We ran r²SCAN on Zn$_{\mathrm{Si}}$ in ZrSi$_{2}$ (zirconium disilicide) in Cmcm, orthorhombic (lowest-energy inequivalent site, rich limits bounded by the elemental phases or spontaneous vacancy formation, competing compounds not considered) (remark: not checked against measurements) and found that its solution energy (Zr-rich, Zn from bulk Zn) is -0.75 eV and its solution energy (Si-rich, Zn from bulk Zn) is 0.04 eV.

We ran binary-encounter-Bethe (BEB) theory on G0W0 levels//ωB97X-D3(BJ) on gaseous GeMe2(NMe2) (name: (dimethylamido)dimethylgermanium) (remark: not checked against measurements) and found that its electron-impact ionization rate coefficient (Maxwellian electrons, kT = 2 eV) is 9.8e-16 m³/s, its electron-impact ionization rate coefficient (Maxwellian electrons, kT = 3 eV) is 5.7e-15 m³/s, its electron-impact ionization rate coefficient (Maxwellian electrons, kT = 5 eV) is 3.1e-14 m³/s and its electron-impact ionization rate coefficient (Maxwellian electrons, kT = 10 eV) is 1.5e-13 m³/s.

We ran BEEF-vdW on rev-vdW-DF2 geometries on an ordered monolayer of the carboxylic acid C5H10O2 (R-COOH → RCOO* + ½ H2, R = butyl) on bare Rh(111) (remark: this kind of calculation missed its lab check) and found that its packing density with the lowest energy per molecule (out of 4.02, 4.6 and 5.36) is 4.02 molecules/nm².

We ran r²SCAN on an O atom (neighbours Ga at 1.86 Å (which has 4 O), Ga at 1.90 Å (3 O), Zn at 1.99 Å (4 O); 3.15 Å from the defect) at an O vacancy with one H 2.6 Å away (charge -1; as H on metal; the missing O was bonded to 1 In, 1 Ga and 2 Zn; the metals nearest to the vacant site are Ga at 1.6 Å, In at 1.7 Å, Zn at 2.2 Å, Zn at 2.3 Å and Zn at 3.6 Å) in amorphous mixed oxide of indium, gallium and zinc in the atomic proportions 2:1:1 (remark: such values missed their lab check; a learned potential made the glass; metals trap two of the electrons, and in HSE06 such forms are almost never as stable as charge +1) and found that its quadrupole coupling C_Q of ¹⁷O is 4.94 MHz and its field-gradient asymmetry η is 0.32.

We ran r2SCAN-D4//ωB97X-D3(BJ) on the product complex of the gas-phase silylation Rh(Me-amd)(CO)2 + Si2H6 → Rh(SiH3)(CO)2 + SiH3N(C(CH3)(NCH3))(CH3) (singlet; Me-amd: N,N'-dimethylacetamidinate) (remark: not checked against measurements) and found that its enthalpy at 298 K relative to the separated reactants is -83.8 kJ/mol.

We ran harmonic transition-state theory on optB88-vdW//rev-vdW-DF2 on the reaction MoHCp2* → MoCp2* + H* on Si-terminated Mo5Si3(110) (remark: the same calculation in rev-vdW-DF2 missed its lab check on barriers) and found that its log10 of the forward rate constant in s⁻¹ (200 °C) is 7.6, its log10 of the forward rate constant in s⁻¹ (300 °C) is 8.6, its log10 of the forward rate constant in s⁻¹ (400 °C) is 9.3 and its log10 of the backward rate constant in s⁻¹ (300 °C, per site at unit coverages) is 3.2.

We ran harmonic transition-state theory on RPBE//rev-vdW-DF2 on the reaction SiHCl3* → SiCl3* + H* on Si-terminated C54-TiSi2(111) precovered with 10.3 Cl per nm² (1.36 nm² cell) (remark: the layer has a lower arrangement that the search missed; the barrier may be too high, as the path starts above the reactants' lowest state; the surface itself rearranges; counts from the reactant's rearranged layer; the top may be too high, as its layer is in a higher form than the reactant's; may include a further rebuilding of the surface; a lower path, on which other bonds change too, may exist; may be too fast, as any rise to the separated fragments isn't counted) and found that its log10 of the reaction probability per collision from the gas (300 °C, if the layer doesn't block it) is -20.8.

When the second transition state in the aqueous cleavage of the Ti-O bond of Ti(OSiH3)2(OH)-OSiH3 (a cluster model of a silicate of Ti) by HF with H3O⁺ (3 further explicit waters, etchant at 1 mol/L, its parts already together, a path on which the metal first binds the new group; at this point: H transfer) is calculated with B3LYP-D4/C-PCM, the Ti-O distance (bond to the leaving group) is 2.024 Å and the magnitude of the imaginary frequency is 538 cm-1.

We ran harmonic transition-state theory on RPBE//rev-vdW-DF2 on H$_{2}$O* + Cl* → HCl* + OH* on Mo(110) predosed to 5.3 Cl per nm² (cell cross-section 1.12 nm^2) (remark: the layer rearranges into a higher form than its reference, and a lower one may exist; the saddle has no imaginary mode on a rigid slab) and found that its log10 of the forward rate constant in s⁻¹ (200 °C, per site at unit coverages) is 4.3, its log10 of the forward rate constant in s⁻¹ (300 °C, per site at unit coverages) is 5.9 and its log10 of the forward rate constant in s⁻¹ (400 °C, per site at unit coverages) is 6.9.

When the reaction Cl(g) → Cl(surface) on tantalum (110) surface, bare before adsorption, with 6.5 × 10¹⁴ Cl atoms/cm² adsorbed (0.92 nm^2 surface supercell) is calculated with RPBE//r2SCAN+rVV10 (remark: r2SCAN+rVV10 missed its lab check), the mean reaction energy (from zero up to this coverage) is -4.09 eV.

We ran transition-state theory on PBEsol on a single Cr adatom on graphene (remark: the same calculation in r2SCAN+rVV10 missed its lab check on barriers; the prefactor is assumed, and may be tenfold off; only a scale, as the barrier is under 3 kT) and found that its rate per path of hopping in the easiest direction (25 °C) is 3.9e+11 s⁻¹, its rate per path of hopping in the easiest direction (100 °C) is 8.5e+11 s⁻¹, its rate per path of hopping in the easiest direction (250 °C) is 2.3e+12 s⁻¹ and its rate per path of hopping in the easiest direction (400 °C) is 4.1e+12 s⁻¹.

We ran r²SCAN on Hf at the Cu(111)/TaN(0001) coincidence interface with Ta-terminated WC-type TaN (Γ = 1/0.66 atoms/nm², 4:3 interface supercell, twisted by 30°, TaN lattice strained -0.6% and -0.6%) (remark: not checked against measurements; an idealized interface, with no sites tried inside the TaN; the host has moments that may be an artifact; the conductor would break within itself first) and found that its free-surface segregation energy from a substitutional site in bulk Cu (negative if bound) (solute on the Cu fracture surface) is -0.12 eV.